Computed values

Calculations on Ac₄CoCl₅ [Immm] with r2SCAN yield an a-axis lattice constant of 4.105 Å, a lattice constant b of 8.652 Å, a c lattice constant of 17.61 Å, a calculated density of 6.077 g cm⁻³, an average nearest-neighbor distance of 3.007 Å and a smallest interatomic separation of 2.798 Å.

With PBEsol, we obtain for Ta₃W₄Mo(110) surface [P4/mmm] (film 9.0 angstroms in thickness) a specific surface energy of 3.25 J/m2.

Calculations on TaFeB₄(112̄0) surface [P6/mmm] (film 6.2 angstroms in thickness) with r2SCAN+rVV10 yield a spin polarisation near the Fermi level of 1.78 % and a maximum site-projected spin moment of 2.045 μ_B.

Calculations on Hf2SnGeO8 [I-4m2] with mBEEF (remark: doubtful: it includes the strain energy of another functional's geometry) yield an alloy formation enthalpy from the I41/amd parent compounds HfGeO₄ and HfSnO₄ of 11.69 meV atom⁻¹.